According to r²SCAN, the Sc-Pd-Ga compound ScPdGa₂ (Cmcm) has a reflectivity (450 nm) of 49 %, a reflectivity (550 nm) of 51 %, a reflectivity (633 nm) of 54 % and a reflectivity (650 nm) of 54 %.

According to r²SCAN, the Ta-Au-Zn compound TaAuZn (P4/nmm) has a reflectivity (450 nm) of 56 %, a reflectivity (550 nm) of 64 %, a reflectivity (633 nm) of 62 % and a reflectivity (650 nm) of 61 %.

According to r²SCAN, Al₂SbO₆ (P4₂/mnm) has a reflectivity (450 nm) of 5 %, a reflectivity (550 nm) of 4 %, a reflectivity (633 nm) of 8 % and a reflectivity (650 nm) of 8 %.

At the r²SCAN level, the La-Pd-Al compound La₃Pd₂Al₉ (Immm) shows a reflectivity (450 nm) of 57 %, a reflectivity (550 nm) of 58 %, a reflectivity (633 nm) of 61 % and a reflectivity (650 nm) of 61 %.

At the r²SCAN level, the Ni-Ru-Pt-Al compound Ni₂RuPtAl₄ (R-3m) shows a reflectivity (450 nm) of 39 %, a reflectivity (550 nm) of 49 %, a reflectivity (633 nm) of 59 % and a reflectivity (650 nm) of 61 %.

At the r²SCAN level, the Zr-Pt-Al compound ZrPt₄Al₃ (R-3m) shows a reflectivity (450 nm) of 46 %, a reflectivity (550 nm) of 57 %, a reflectivity (633 nm) of 58 % and a reflectivity (650 nm) of 60 %.

At the r²SCAN level, the Pu-Ru-Ag compound Pu₂RuAg (P4/mmm) shows a reflectivity (450 nm) of 53 %, a reflectivity (550 nm) of 58 %, a reflectivity (633 nm) of 58 % and a reflectivity (650 nm) of 58 %.

According to r²SCAN, AgBiO3 (C2/m) has a reflectivity (450 nm) of 18 %, a reflectivity (550 nm) of 22 %, a reflectivity (633 nm) of 22 % and a reflectivity (650 nm) of 22 %.

According to r2SCAN+rVV10, barium gallium bromide (Ba₅GaBr₅) (C2/m) has a reflectivity (450 nm) of 13 %, a reflectivity (550 nm) of 16 %, a reflectivity (633 nm) of 19 % and a reflectivity (650 nm) of 20 %.

According to r²SCAN, copper gold germanide (Cu₂Au₃Ge) (P4/mmm) has a reflectivity (450 nm) of 61 %, a reflectivity (550 nm) of 69 %, a reflectivity (633 nm) of 73 % and a reflectivity (650 nm) of 75 %.

According to r²SCAN, Sr2AgAl7 (P-4m2) has a reflectivity (450 nm) of 61 %, a reflectivity (550 nm) of 59 %, a reflectivity (633 nm) of 58 % and a reflectivity (650 nm) of 57 %.

According to r²SCAN, Ti₃CAsN (P-3m1) has a reflectivity (450 nm) of 50 %, a reflectivity (550 nm) of 52 %, a reflectivity (633 nm) of 57 % and a reflectivity (650 nm) of 57 %.

At the r²SCAN level, titanium palladium arsenide (Ti₆PdAs₂) (P-62m) shows a reflectivity (450 nm) of 50 %, a reflectivity (550 nm) of 54 %, a reflectivity (633 nm) of 59 % and a reflectivity (650 nm) of 60 %.

At the r²SCAN level, the Ag-Zn-Sn compound Ag₂Zn₂Sn (P4/mbm) shows a reflectivity (450 nm) of 81 %, a reflectivity (550 nm) of 82 %, a reflectivity (633 nm) of 83 % and a reflectivity (650 nm) of 83 %.

At the r²SCAN level, the Sc-Pd-Cu compound Sc₃Pd₁₂Cu (P4/mmm) shows a reflectivity (450 nm) of 67 %, a reflectivity (550 nm) of 57 %, a reflectivity (633 nm) of 49 % and a reflectivity (650 nm) of 48 %.

At the r²SCAN level, the Ba-Pt-Zn compound Ba₄Pt₃Zn (Pmm2) shows a reflectivity (450 nm) of 44 %, a reflectivity (550 nm) of 43 %, a reflectivity (633 nm) of 43 % and a reflectivity (650 nm) of 43 %.